Simulation summary

Calculations on a Ga atom (bonded to 5 O at 1.86 to 2.18 Å) in a-InGaZnO₄ cooled at a rate of 270 × 10¹² K/s (defect-free, melt-quenched sample 5) with r²SCAN (remark: such values missed their lab check; a learned potential made the glass) yield a nuclear quadrupole coupling constant C_Q of ⁷¹Ga of 24.7 MHz and a quadrupolar asymmetry parameter ηQ of 0.47.